## Sr2AuIn [P4/mmm]
r2SCAN results
average QTAIM atomic volume of Sr: 20.7 Å³
average QTAIM atomic volume of Au: 37.4 Å³
average QTAIM atomic volume of In: 43.2 Å³

## Cu2Si [Cm, monoclinic]
r2SCAN results
average QTAIM atomic volume of Cu: 11.5 Å³
average QTAIM atomic volume of Si: 13.4 Å³

## YCu2Te3 [C2/m, monoclinic]
r2SCAN+rVV10 results
average QTAIM atomic volume of Y: 15.8 Å³
average QTAIM atomic volume of Cu: 15.5 Å³
average QTAIM atomic volume of Te: 38.0 Å³

## Yb2Pd3AuSi4 [P-4m2, tetragonal]
r2SCAN results
average QTAIM atomic volume of Yb: 15.6 Å³
average QTAIM atomic volume of Pd: 19.1 Å³
average QTAIM atomic volume of Au: 21.8 Å³
average QTAIM atomic volume of Si: 15.7 Å³

## Rb4Tl3AgBr8 [R-3m]
r2SCAN+rVV10 results
average QTAIM atomic volume of Rb: 29.2 Å³
average QTAIM atomic volume of Tl: 33.0 Å³
average QTAIM atomic volume of Ag: 23.2 Å³
average QTAIM atomic volume of Br: 41.9 Å³

## Cs2RbInCl6 [Pmmn, orthorhombic]
r2SCAN+rVV10 results
average QTAIM atomic volume of Cs: 41.0 Å³
average QTAIM atomic volume of Rb: 26.4 Å³
average QTAIM atomic volume of In: 13.3 Å³
average QTAIM atomic volume of Cl: 34.7 Å³

## Sr2Pt4In3Bi [P-4m2, tetragonal]
r2SCAN results
average QTAIM atomic volume of Sr: 19.8 Å³
average QTAIM atomic volume of Pt: 28.4 Å³
average QTAIM atomic volume of In: 20.2 Å³
average QTAIM atomic volume of Bi: 26.1 Å³

## ZrTe3O8 [Ia-3, cubic]
r2SCAN results
average QTAIM atomic volume of Zr: 9.9 Å³
average QTAIM atomic volume of Te: 18.4 Å³
average QTAIM atomic volume of O: 15.0 Å³

## AmBr2 [Pnma, orthorhombic]
r2SCAN+rVV10 results
average QTAIM atomic volume of Am: 24.2 Å³
average QTAIM atomic volume of Br: 36.3 Å³

## Hf8C3N2 [C2/m, monoclinic]
r2SCAN results
average QTAIM atomic volume of Hf: 15.8 Å³
average QTAIM atomic volume of C: 14.0 Å³
average QTAIM atomic volume of N: 12.2 Å³

## YPtAuGa2 [P4/nmm, tetragonal]
r2SCAN results
average QTAIM atomic volume of Y: 16.2 Å³
average QTAIM atomic volume of Pt: 26.2 Å³
average QTAIM atomic volume of Au: 23.6 Å³
average QTAIM atomic volume of Ga: 14.6 Å³

## Ba11In6O3 [I4/mcm]
r2SCAN results
average QTAIM atomic volume of Ba: 30.6 Å³
average QTAIM atomic volume of In: 47.2 Å³
average QTAIM atomic volume of O: 17.4 Å³

## CrAs2 [C2/m, monoclinic]
r2SCAN results
average QTAIM atomic volume of Cr: 10.5 Å³
average QTAIM atomic volume of As: 19.5 Å³

## La6RhIn3 [Pnnm, orthorhombic]
r2SCAN results
average QTAIM atomic volume of La: 27.1 Å³
average QTAIM atomic volume of Rh: 29.7 Å³
average QTAIM atomic volume of In: 40.7 Å³

## BaSr2SbN [P4/mmm, tetragonal]
r2SCAN+rVV10 results
average QTAIM atomic volume of Ba: 27.4 Å³
average QTAIM atomic volume of Sr: 20.9 Å³
average QTAIM atomic volume of Sb: 57.3 Å³
average QTAIM atomic volume of N: 20.5 Å³

## Tl2SnCl2F2 [I4/mmm]
r2SCAN+rVV10 results
average QTAIM atomic volume of Tl: 30.1 Å³
average QTAIM atomic volume of Sn: 18.8 Å³
average QTAIM atomic volume of Cl: 31.5 Å³
average QTAIM atomic volume of F: 15.4 Å³

## C12H16Cl2N4O5 [P-1, triclinic]
r2SCAN+rVV10 results
average QTAIM atomic volume of C: 8.6 Å³
average QTAIM atomic volume of H: 3.6 Å³
average QTAIM atomic volume of O: 16.9 Å³
average QTAIM atomic volume of N: 14.5 Å³
average QTAIM atomic volume of Cl: 33.1 Å³

## Ir3Au2In8 [Cmmm, orthorhombic]
r2SCAN results
average QTAIM atomic volume of Ir: 22.5 Å³
average QTAIM atomic volume of Au: 25.5 Å³
average QTAIM atomic volume of In: 19.0 Å³

## Y10Ga3As3 [P-62m, hexagonal]
r2SCAN results
average QTAIM atomic volume of Y: 18.9 Å³
average QTAIM atomic volume of Ga: 34.9 Å³
average QTAIM atomic volume of As: 33.8 Å³

## Sc3IrCu2Al3 [P-62m, hexagonal]
r2SCAN results
average QTAIM atomic volume of Sc: 11.6 Å³
average QTAIM atomic volume of Ir: 36.0 Å³
average QTAIM atomic volume of Cu: 25.5 Å³
average QTAIM atomic volume of Al: 10.3 Å³

## Na3Ca2NbO6 [Fddd, orthorhombic]
r2SCAN results
average QTAIM atomic volume of Na: 8.2 Å³
average QTAIM atomic volume of Ca: 11.4 Å³
average QTAIM atomic volume of Nb: 9.1 Å³
average QTAIM atomic volume of O: 15.9 Å³

## LaFe4Ga8 [I4/mmm, tetragonal]
r2SCAN results
average QTAIM atomic volume of La: 20.6 Å³
average QTAIM atomic volume of Fe: 13.2 Å³
average QTAIM atomic volume of Ga: 15.8 Å³

## Ba3Ga3Ge2 [Cmcm]
r2SCAN results
average QTAIM atomic volume of Ba: 29.9 Å³
average QTAIM atomic volume of Ga: 28.2 Å³
average QTAIM atomic volume of Ge: 30.8 Å³

## BaScNi4P4 [P4/mmm, tetragonal]
r2SCAN results
average QTAIM atomic volume of Ba: 24.6 Å³
average QTAIM atomic volume of Sc: 10.7 Å³
average QTAIM atomic volume of Ni: 11.7 Å³
average QTAIM atomic volume of P: 18.3 Å³

## CuMg30MnO32 [P4/mmm, tetragonal]
r2SCAN+U results
average QTAIM atomic volume of Cu: 8.8 Å³
average QTAIM atomic volume of Mg: 4.5 Å³
average QTAIM atomic volume of Mn: 9.0 Å³
average QTAIM atomic volume of O: 14.0 Å³

## InSn2Bi [I-42d, tetragonal]
r2SCAN+rVV10 results
average QTAIM atomic volume of In: 31.9 Å³
average QTAIM atomic volume of Sn: 36.6 Å³
average QTAIM atomic volume of Bi: 42.2 Å³

## YAg2Zn10 [Fmmm]
r2SCAN results
average QTAIM atomic volume of Y: 16.5 Å³
average QTAIM atomic volume of Ag: 18.1 Å³
average QTAIM atomic volume of Zn: 15.5 Å³

## scheelite-type SrCrO4
r2SCAN results
average QTAIM atomic volume of Sr: 16.6 Å³
average QTAIM atomic volume of Cr: 6.8 Å³
average QTAIM atomic volume of O: 14.9 Å³

## Fe3Pd2Pt [Cmmm]
r2SCAN results
average QTAIM atomic volume of Fe: 10.7 Å³
average QTAIM atomic volume of Pd: 15.9 Å³
average QTAIM atomic volume of Pt: 18.5 Å³

## CsRb3Cd2Ge2 [Pm]
r2SCAN results
average QTAIM atomic volume of Cs: 42.0 Å³
average QTAIM atomic volume of Rb: 33.1 Å³
average QTAIM atomic volume of Cd: 36.9 Å³
average QTAIM atomic volume of Ge: 46.4 Å³

## CeAgPa2O8 [F222]
r2SCAN results
average QTAIM atomic volume of Ag: 14.7 Å³
average QTAIM atomic volume of Ce: 15.0 Å³
average QTAIM atomic volume of Pa: 15.1 Å³
average QTAIM atomic volume of O: 12.3 Å³

## Sr2PtGa3 [P63/mmc, hexagonal]
r2SCAN results
average QTAIM atomic volume of Sr: 18.7 Å³
average QTAIM atomic volume of Pt: 27.2 Å³
average QTAIM atomic volume of Ga: 21.6 Å³